DFT results

We ran PBEsol on HfN<sub>3</sub>TiZr (No. 164) (33% unlike-species pairs, P-3m1 ordering) and found that its theoretical density is 9.178 g cm⁻³, its mean nearest-neighbour distance is 2.194 Å, its a-axis length is 3.137 Å and its cell length c is 15.27 Å.